Simulation summary

We ran r2SCAN+SOC on the (100) surface plane of LaAu<sub>2</sub>Zn<sub>2</sub> in I4/mmm, No. 139 (4.1 Å thick) and found that its work function Φ is 3.8 eV.

We ran HSE03 on the (001) surface of Y5Bi4S in I4/m (6.1 Å film) and found that its work function Φ is 3.6 eV.

We ran DFT-LDA on the (001) surface plane of barium hexafluorostannate in Fm-3m, No. 225 (9.1 Å thick) and found that its electron affinity (EA) is 3.8 eV.

When Br at the O position (Br<sub>O</sub>) (site 1 of 3) in silicon(IV) oxide in C2/c, No. 15 (8.33% Br doping) is calculated with TASK, the net μ<sub>spin</sub> per cell is 1 μ_B and the largest atomic spin magnetic moment is 0.341 μ_B.

When the (11-20) surface plane of ordered Ba<sub>0.5</sub>Sr<sub>0.5</sub>Te in R3m, No. 160 (11.7 Å thick) is calculated with DFT-LDA, the valence band maximum below the vacuum level is 4.3 eV.

When the (001) surface plane of Sc<sub>5</sub>PS<sub>4</sub> in Immm, No. 71 (9.1 Å thick) is calculated with optB88-vdW, the work function Φ is 2.9 eV.

We ran DFT (PBEsol) on the (101) surface plane of Co<sub>8</sub>Al in I4/mmm, No. 139 (9.4 Å thick) and found that its net spin moment is 1.4 Bohr magnetons per atom.

Measurements on undoped SiC (phase not stated) find a band gap of 3.23 eV (one of several polytypes). When Ru at the Si position (Ru<sub>Si</sub>) (site 5 of 5) in carborundum in P3m1, No. 156 (site fraction 1/20) is calculated with DD-PBE0, the calculated largest energy gap near the Fermi level is 1.434 eV and the calculated HOMO-LUMO energy gap ΔE<sub>HL</sub> is 1.434 eV.

When K at the Ba position (K<sub>Ba</sub>) in BaZrSiO<sub>5</sub> in C2/c, No. 15 (site fraction 1/4) is calculated with r2SCAN+D3(BJ)-ATM, the calculated largest energy gap near the Fermi level is 4.464 eV and the calculated HOMO-LUMO energy gap ΔE<sub>HL</sub> is 0.000 eV.

When a neutral H vacancy in BaHBr2 in P2/m (32-atom cell, from the pure elements) is calculated with DFT (PBEsol), the energy of formation is 2.1 eV.

When the (001) surface of NiCu6 in C2/m (7.5 Å film) is calculated with r2SCAN meta-GGA, the calculated band gap E<sub>g</sub> is 0.0 eV.

When a neutral Au vacancy (V<sub>Au</sub>) in BaPd<sub>2</sub>Au<sub>4</sub> in I4/mmm, No. 139 (28-atom cell, μ<sub>i</sub> = μ<sub>i</sub>(pure element)) is calculated with optB88-vdW (remark: doubtful: it includes the strain energy of another functional's geometry), the energy of formation is 0.8 eV.